Calculated properties

Mn₂SbN₃ (space group Amm2, No. 38)
functional: PBE
formation energy: 0.12 eV/atom

Pd₂RhEu₂Si₃ (space group Amm2, No. 38)
functional: r2SCAN
magnetic moment: 0.00 μB/atom

Rb2PtBr5 (space group I4/mmm)
functional: HSEsol
calculated band gap: 1.02 eV

FeCaSiB₃ (space group I4/mmm, No. 139)
functional: r2SCAN
formation energy: -0.39 eV/atom

Si2H6Te (space group Fmm2)
functional: r2SCAN+rVV10
magnetic moment: 0.00 μB/atom

GdLiO₂ (space group P2₁/c, No. 14)
functional: HSE06
calculated band gap: 5.44 eV

V₂RbNS₂ (space group P4/mmm, No. 123)
functional: r2SCAN+rVV10
formation energy: -1.34 eV/atom

Fe₂OCl₄ (space group C2/m, No. 12)
functional: r2SCAN+rVV10
formation energy: -1.20 eV/atom

TiNa₄S₄ (space group P4̄2₁c, No. 114)
functional: HSE06
calculated band gap: 3.37 eV

manganese(II) chromate (MnCrO₄) (space group I4₁md, No. 109)
functional: r2SCAN
density: 5.08 g/cm³
energy above competing phases: 17 meV/atom
cohesive energy: 5.09 eV/atom
states at Fermi level: 0.14 per eV per atom

AuYTe₂ (space group P4̄2₁m, No. 113)
functional: r2SCAN+rVV10
density: 7.94 g/cm³
energy above competing phases: 60 meV/atom
cohesive energy: 4.30 eV/atom

MnBaAsF (space group P4/nmm, No. 129)
functional: r2SCAN+rVV10
formation energy: -2.24 eV/atom

ScHSe₂ (space group Cmc2₁, No. 36)
functional: r2SCAN+D4
magnetic moment: 0.00 μB/atom

manganese cobaltite (Co₂MnO₄) (space group Imma, No. 74)
functional: r2SCAN
remark: the magnetic order is undecided
magnetic moment: 0.43 μB/atom
experimental value: Co2MnO4 (spinel, Fd-3m): saturation moment per atom 0.0057 μB

C4O2S4 (space group P21/c)
functional: r2SCAN+D4
density: 2.09 g/cm³
energy above competing phases: 243 meV/atom

CuPt₂Sc (space group Fm3̄m, No. 225)
functional: r2SCAN
centre of the filled Cu d states: -2.44 eV